Pb3SnTe4 (Pm-3m) | r²SCAN+rVV10 (remark: doubtful: the gap is so narrow that the bands may be inverted) | conduction-band effective mass 0.09 m0
BiSb3 (R3m), (11-20)-oriented surface, d_slab = 4.4 Å | PBEsol | average DOS within approximately ±0.2 eV of the Fermi level 0.294 states/eV per atom
AgScBr4 (P2/m) | PBE+D3(BJ) | cell volume per atom 28.2 Å³/atom
BN (boron nitride) (P-6m2), ultrathin sheet, layer count 3 | rev-vdW-DF2 | cleavage energy Ecl 0.40 J m-2
VMoS3Se (P3m1), substitutional Sc on the vanadium site, substituted fraction x = 1/4 | PBE+D3(BJ) | ΔE_sub -0.25 eV
MnSb2F12, substitutional Sn on the Sb site in a sheet, doped with 25% tin | PBEsol+U | M_tot per cell 9 Bohr magnetons | maximum local spin moment 4.656 Bohr magnetons
Al4PAs2Sb (R3m), (11-20) surface, 8.1 Å film | HSEsol | valence band maximum below the vacuum level 5.63 eV
Sc2AsPO8 (I-4m2), neutral Sc vacancy defect (site 1 of 2), periodic cell with 36 atoms | r2SCAN | average outward breathing displacement of the defect's nearest neighbours 0.108 Å | largest displacement magnitude among host-lattice atoms 0.125 Å
WTe2 (tungsten ditelluride), neutral W-on-Te antisite defect in a sheet, supercell size: 36 atoms, chemical potential limit: Te-rich | PBE | formation enthalpy 4.71 eV
CoFe (Pm-3m) | PBE | magnetic moment per atom 2.22 Bohr magnetons per atom [experimental value: saturation moment per atom 2.35 μB (CsCl type (B2), atomically ordered)]
ordered InTe0.5Se0.5 (R3m) | PBE+D3(BJ) | a 4.174 Å | lattice constant c 25.36 Å | crystal density 5.679 g/cm3 | avg. NN distance rNN 2.747 Å | average interlayer distance d 8.452 Å
orthorhombic zinc monoarsenide, (010)-oriented surface, d_slab = 11.0 Å | BLYP+D3 | electron affinity (EA) 3.75 eV
Nb4C3N (Pm-3m) | MACE-MPA-0 (machine-learned potential) | cell volume per atom 11.3 Å³/atom
PtTaSe4 (C2/c) | LDA | average DOS within approximately ±0.4 eV of the Fermi level 0.504 states/eV per atom
rock-salt zirconium carbide (Fm-3m) | PBEsol | compression modulus 237 GPa [experimental value: bulk modulus 226 GPa (initial value from lattice parameter compression, shock-based marker pressure scale, high-pressure X-ray diffraction)]
ordered W0.5Mo0.5 (Cmmm), (010)-oriented surface, d_slab = 11.2 Å | PW91 | calculated band gap 0.00 eV
TaCu2LaBa2O8 (P4/mmm), neutral O vacancy defect (next to 2 Ta), 28-atom host supercell, chemical potentials taken from the elemental phases | PBEsol | formation enthalpy 5.11 eV
Al3YN4 (P3m1), substitutional S on the N site (site 2 of 4), substituted fraction x = 1/16 | r2SCAN | calculated largest energy gap near the Fermi level 2.564 eV | calculated energy of the lowest unoccupied state relative to the highest occupied state 0.000 eV
ordered Ga1.5Al0.5O3 (Cm), neutral Al vacancy defect, periodic cell with 40 atoms | BLYP+D3 | M_tot per cell 3 Bohr magnetons | maximum local spin moment 0.583 Bohr magnetons
MnAs (manganese arsenide) (Pnma), (001)-oriented surface, d_slab = 6.0 Å | rev-vdW-DF2 (remark: doubtful: it includes the strain energy of another functional's geometry) | E_surf 1.58 J m-2
Pb2SSe (C2/m), Al substituting for Pb (next to 2 S and 4 Se), 6.25% Al | r2SCAN | a 14.21 Å | cell length b 4.262 Å | lattice constant c 7.398 Å | mean distance between the dopant and its 6 nearest neighbours 2.594 Å | lattice volume change on a per-atom basis -1.575 %
ordered W0.5Mo0.5Te2 (P2_1/m), substitutional P on the Te site (site 4 of 4), doped with 12.5% phosphorus | PBE+D3(BJ) | average DOS within approximately ±0.4 eV of the Fermi level 0.386 states/eV per atom
NbTa2C3 (P-3m1) | r2SCAN | a 3.162 Å | lattice constant c 7.752 Å
BiSbSeTe2 (R3m), ultrathin sheet, 1-layer | SevenNet-l3i5+D3(BJ) (machine-learned potential) | E_f -0.18 eV atom⁻¹
C49-titanium disilicide, (001)-oriented surface, d_slab = 3.6 Å | LDA | workfunction 4.51 eV [experimental value: TiSi2 (Fddd): work function 4 eV (approximate mid-value of reported values)]
ZrTaSe2Te2 (P2/m), neutral Zr-on-Se antisite, 24-atom cell, from the pure elements | PBEsol | formation enthalpy 1.76 eV
TiBiAlRuO6 (R3) | PBE (remark: doubtful) | harmonic mean of the directional hole effective masses 7.090 m0
A15 niobium-germanium | LDA (remark: doubtful: the average over energy may be far from the value at the Fermi level itself, and can even change the other way) | average DOS within approximately ±0.4 eV of the Fermi level 1.037 states/eV per atom
BiSb3Se2Te4, substitutional Ti on the Sb site (site 2 of 3) in a sheet, substituted fraction x = 1/6 | PBEsol | a 4.195 Å | cell length b 7.243 Å | distance between the outermost atomic planes 7.031 Å | mean distance between the dopant and its 6 nearest neighbours 2.721 Å | change in the in-plane area per atom 0.186 %
TiTaGe2Si2 (C2) | PBEsol | min. internuclear distance 2.549 Å
Ni2CoSi6 (Immm), neutral native Co interstitial, 36-atom host supercell, chemical potentials taken from the elemental phases | PBEsol | formation enthalpy 0.03 eV
Cu2InGaO4 (P-3m1), neutral O vacancy (next to 1 Cu), 32-atom cell | PBEsol | calculated largest energy gap near the Fermi level 0.929 eV | calculated energy of the lowest unoccupied state relative to the highest occupied state 0.929 eV